Simulation summary

Al1 Ga1 S1 Se2 (space group Cc, monoclinic), -4.5% (001) biaxial strain by PBE0-1/3 → volume per atom 22.3 Å^3/atom
Al2 As2 B1 P1 (space group P3m1, trigonal), -0.5% (0001) biaxial strain by LDA → computed E_g (direct) 0.423 eV
Al1 Ge2 La1 Ru2 (space group P4mm, tetragonal) by rev-vdW-DF2 → volume per atom 19.7 Å^3/atom
Al1 O3 Pb1 (space group P-31m, trigonal), uniaxial strain ∥ [11-20]: +1% by HSE06 → lattice constant a 5.043 Å, c 6.664 Å, ρ_calc 6.344 g/cm^3, average distance from each atom to its closest neighbor 1.931 Å, minimum distance from Pb to its nearest neighbors 2.067 Å, maximum first-shell Pb–neighbour separation r_max 2.069 Å
Co2 Pd1 Pt1 (space group Cmmm, orthorhombic) by PBEsol → volume per atom 12.8 Å^3/atom
ordered Zn0.2Hg0.8S0.2Se0.8 (space group Imm2, orthorhombic) by LDA → heat of formation -0.32 eV per atom
SrCdOSe (space group P63mc) by MACE-MPA-0 (machine-learned potential) → elastic stiffness constant C44 20.52 GPa, VRH Poisson's ratio 0.308, isotropic aggregate V_P 3.811 km s⁻¹, v_t (polycrystal) 2.008 km s⁻¹, Debye temperature from elastic constants 232.8 K
Nb7Au (space group P4/mmm) by PBEsol → volume per atom 17.4 Å^3/atom
Sr2Ru4Ge2AsP (space group Amm2) by HSE06 → isotropic aggregate V_P 4.913 km s⁻¹, v_t (polycrystal) 3.056 km s⁻¹, Debye temperature from elastic constants 378.3 K
Mg2Pd3Sn2 (space group R3m) by HSE06 → computed E_gap 0.00 eV
aluminium monotelluride (space group I4/mcm, tetragonal) by MS0 → heat of formation -0.15 eV per atom
ordered Sn0.25Ge0.625Si0.125 (space group P3m1, trigonal) by PBEsol (remark: without LO-TO splitting) → highest-frequency Γ mode without LO–TO splitting 367 1/cm